[PBEsol on HSE06 geometries] 4H-carborundum, silicon–carbon divacancy, polytype 4H, defect charge 0, total spin 1, occupying hexagonal silicon and quasicubic carbon lattice sites, point group close to Cs (remark: such values missed their lab check; the ground state is unsure; not corrected for spin contamination; values under 150 MHz may be the supercell's): spin-spin contribution to the zero-field splitting D = 1620 MHz, spin-spin ZFS parameter abs(ESS) = 50 MHz